Calculated properties

[HSE] As2S5 in Fdd2: calculated least direct gap = 3.12 eV, calculated band gap with spin-orbit coupling = 3.10 eV, density = 2.25 g/cm³, energy above competing phases = 34 meV/atom [lab value: As2S5 (amorphous): optical gap 2.2 eV (optical absorption edge)]